First-principles data

ScPd5Ag2 in I4/mmm; WC (remark: doubtful: it includes the strain energy of another functional's geometry); enthalpy of formation -0.46 eV per atom
tetragonal V7Pt(100) surface in I4/mmm, #139, film 10.5 angstroms in thickness; HSE06; mean density of states in a window of roughly ±0.2 eV centred on EF 0.600 states/eV per atom
orthorhombic Bi3AsS6 in Cmc21, #36; HSE06; a-axis length 10.89 Å; b 13.69 Å; length of lattice vector c 7.084 Å
tetragonal RhPtNi2(100) surface in I-4m2, #119, film 5.5 angstroms in thickness; PBEsol; mean density of states in a window of roughly ±0.2 eV centred on EF 1.601 states/eV per atom; spin polarisation of the electronic states near the Fermi level -24.95 %; largest on-site spin moment 0.743 μB
BaNiO2 in Cmcm, (100) surface, 8.4 Å film; r2SCAN+rVV10; computed bandgap 0.00 eV
CaSn3Se4 in Cmmm; r2SCAN; a-axis length 8.534 Å; b 12.04 Å; length of lattice vector c 4.251 Å
W2SSe3 in Imm2; GFN1-xTB (tight binding) (remark: doubtful: it relaxed to a cell whose proportions differ from the given one's by over 8%); computed widest gap in the density of states around EF 1.448 eV; computed HOMO-LUMO gap 1.448 eV
Pt3Cu7 in P-1, neutral Pt vacancy (next to 10 Cu and 2 Pt), 30-atom cell; r2SCAN; mean radial displacement of the defect's first coordination shell (positive outward) -0.048 Å; maximum displacement of a host atom from its unrelaxed position 0.094 Å
tetragonal Ca3CuN2S in P4/mmm, #123; r2SCAN; V/N 17.9 Å3/atom
cubic ordered Mg0.5Zn0.5Pt3 in Fm-3m, #225; r2SCAN; compression modulus 221 GPa
orthorhombic ordered Hf0.5Ti0.5W7 in Cmmm, #65, neutral tungsten vacancy (V_W) (site 6 of 6), 32-atom supercell, referenced to the pure elements; r2SCAN; energy of formation 3.66 eV
orthorhombic Pd2PtGe2(010) surface in Cmc21, #36, film 20.4 angstroms in thickness; MS-B86bl (remark: doubtful: it includes the strain energy of another functional's geometry); surface energy per unit area 1.00 J/m^2
RbScHgBr6 in P312, (11-20) surface, 14.1 Å film; HSEsol; computed min. direct gap 3.527 eV
La5As4Bi in R-3m, (11-20) surface, 4.4 Å film; r2SCAN; surface energy per unit area 0.92 J/m^2
CrPt5, thin (010)-oriented layer, ca. 12 Å thick; PBEsol; work function Φ 5.46 eV
tetragonal Pd2Ag2Al in I4/mmm, #139; PBEsol; mean density of states in a window of roughly ±0.4 eV centred on EF 0.282 states/eV per atom
cubic NiAg7Al8 in Pm-3m, #221; r2SCAN+rVV10; V/N 15.5 Å3/atom
rhombohedral Pt2Te3 in R-3m, #166, tin substituting for platinum (Sn_Pt) (next to 6 Te), 1-in-16 replacement; LDA (remark: doubtful: it includes the strain energy of another functional's geometry); ΔE_sub 1.42 eV
monoclinic ordered Cd0.25Zn0.75Te(010) surface in Cm, #8, film 10.9 angstroms in thickness; AM05; ionization potential 5.15 eV
Y5SiSe4 in I4/m, (100) surface, 13.6 Å film; r2SCAN; work function Φ 2.57 eV
Ni10Ag2ZnSb3 in P4mm, middle pair; BEEF-vdW; mean density of states in a window of roughly ±0.4 eV centred on EF 0.643 states/eV per atom
tetragonal MgBi2O6(001) surface in P42/mnm, #136, film 19.6 angstroms in thickness; r2SCAN; ionization potential 6.86 eV
tetragonal RhPd5(110) surface in P4/mmm, #123, film 7.7 angstroms in thickness; r2SCAN+D3(BJ)-ATM; computed bandgap 0.00 eV
cubic perovskite SrNiO3, cobalt substituting for nickel (Co_Ni), 1-in-8 replacement; r2SCAN+rVV10 (remark: doubtful); ΔE_sub -1.09 eV